r2SCAN ΔSCF on r2SCAN+rVV10 geometries predicts that a surface Co atom (bonded to 9 Co, and to Al of the adsorbate; level with the adsorbate-free surface's top heavy atom; one of 3 alike) beside the adsorbed product of the step AlMe3 → AlMe2* + Me* on pristine Co(0001) (areal coverage of 1.19 per square nanometer) (remark: its lab check passed, but had no case like this; the product may have lower forms; about the mean of a spin-split line) has a ΔBE(Co 2p3/2) vs. the substrate peak of -0.07 eV, an initial-state term of ΔEB(Co 2p3/2) relative to the substrate line of -0.14 eV and a Co 2p3/2 XPS shift due to final-state effects, measured from the substrate's own peak of 0.07 eV.
LC-ωPBE-D3(BJ)/SMD//B3LYP-D4 gives aqueous Si-N bond scission in Si(NHSiH3)2(NH2)-NHSiH3 (a cluster representing silicon nitride) by H3PO4 in the presence of H3O⁺ (with 3 extra water molecules treated explicitly, 1 mol L⁻¹ preassembled etchant, via an associative pathway) (remark: this method missed its lab check; ωB97M-V's Si-N barriers are far below those from measured etch rates) a Gibbs energy of activation at 25 °C taken as the largest increase from the reactants or any preceding minimum of 37.4 kJ/mol and a log10 of the per-bond transition state theory rate in s⁻¹ at 25 °C with 1 M preformed etchant complex of 6.2.
DFT (r2SCAN) predicts that an O atom (bonded to 3 Zn; to 1 In and 3 Zn without the defect; 3.41 Å from the defect) at interstitial H (charge -1; as a hydroxyl; nearest metals In at 2.2 Å, Zn at 2.3 Å, Zn at 2.3 Å, Zn at 2.5 Å and Zn at 2.8 Å) in amorphous InZnO_x (In/Zn = 1/1) (remark: not checked against measurements; a learned potential made the glass; it may ionize in a larger cell; metals trap two of the electrons, and in HSE06 such forms are almost never as stable as charge +1; without the cell's charged background, about 0.2 eV higher per unit of positive charge; with the core hole its sign may differ) has an initial-state chemical shift of the O 1s binding energy from its mean in the defect-free film of -0.25 eV and an initial-state contribution to the O 1s binding energy shift, referenced to the same atom with no defect present of -0.33 eV.
LAK on r2SCAN geometries gives a Ga atom (bonded to 4 O at 1.82 to 1.87 Å) in amorphous InGaO_x (In/Ga = 1/5) (defect-free, melt-quenched sample 7) (remark: such values missed their lab check; a learned potential made the glass) a nuclear quadrupole coupling constant C_Q of ⁷¹Ga of -14.7 MHz.
r2SCAN ΔSCF predicts that an O atom (neighbours Zn at 2.01 Å (which has 4 O), Zn at 2.01 Å (4 O), Zn at 2.04 Å (4 O), In at 2.21 Å (6 O)) in amorphous InZnO_x (In/Zn = 1/2) (defect-free, melt-quenched sample 7) (remark: not checked against measurements; a learned potential made the glass) has an O 1s chemical shift in binding energy, referenced to the average of all O sites in the defect-free film of 0.22 eV.
rev-vdW-DF2 predicts that breakdown of OC(O)CC(O)O already adsorbed on iridium (100) into CC(O)O* and CO2* (remark: not checked against measurements) has a ΔrE for separately adsorbed species of 0.29 eV.
DFT (r2SCAN) predicts that Ar migration by the interstitial mechanism in ZrSi2 (space group Cmcm) (at rest Ar takes a site of Si and pushes that atom out, at the highest saddle for diffusion along [100], Ar next to 3 Zr and 8 Si, host Si displaced off the lattice sites) has a partial charge on argon from Bader analysis of -0.22 e and a Bader atomic volume of argon of 16.6 Å3.
transition-state theory with Eckart tunneling on PBE0-D3(BJ)//ωB97X-D3(BJ) gives the gas-phase ligand exchange In(CH3)3 + Si(CH3)3(N(CH3)2) → In(N(CH3)2)(CH3)2 + Si(CH3)4 (remark: not checked against measurements) a log10 of the high-pressure-limit rate constant (cm³ molecule⁻¹ s⁻¹) at 100 °C of -35.6, a log10 of the high-pressure-limit rate constant (cm³ molecule⁻¹ s⁻¹) at 200 °C of -31.9, a log10 of the high-pressure-limit rate constant (cm³ molecule⁻¹ s⁻¹) at 300 °C of -29.4 and a log10 of the high-pressure-limit rate constant (cm³ molecule⁻¹ s⁻¹) at 400 °C of -27.6.